Computed values

Ti on Ag(111) in pseudomorphic registry (2 monolayers) was studied in r2SCAN+rVV10, where its electron work function equals 4.09 eV, its shortest distance between the first layer and substrate Ag atoms equals 2.89 Å, its absolute Hirshfeld spin moment per atom of the top layer equals 1.43 μB and its d-band centre of the outermost atomic layer, referenced to the Fermi energy equals 1.25 eV.